Simulation summary

An O atom (bonded to 2 In, 1 Ga and 1 Zn; 3.61 Å from the defect) at interstitial H (charge -1; as a hydroxyl; nearest metals Ga at 2.2 Å, In at 2.5 Å, Zn at 2.6 Å, Ga at 2.7 Å and Ga at 2.8 Å) in amorphous InGaZnO4 generated with a cooling rate of 3 K/ps was studied in HSE06 on r2SCAN geometries (remark: such values missed their lab check; a learned potential made the glass; it may ionize in a larger cell; metals trap two of the electrons, and in HSE06 such forms are almost never as stable as charge +1; includes a lasting rearrangement of the glass), where its ¹⁷O quadrupole coupling C_Q (eQV_zz/h) equals -4.02 MHz.